Computed values

[B3LYP-D4/C-PCM with no outer waters] [Cu(C2H4NO2)3]⁻ anion in water, distorted square pyramidal, doublet, ligand bound by 3 amine N and 2 carboxyl O; ligand, in any protonation state: glycinate: shortest bond length from Cu to the ligand's amine N = 2.020 Å, longest bond length from Cu to the ligand's amine N = 2.056 Å, shortest bond length from Cu to the ligand's carboxyl O = 2.035 Å, longest bond length from Cu to the ligand's carboxyl O = 2.249 Å